| crystal | symmetry | system | theory | V/N [A^3/atom] |
|---|---|---|---|---|
| CdZnSSe | Pmm2, orthorhombic | P = 1.5 GPa | PET-MAD-S 1.6 (machine-learned potential) | 23.4 |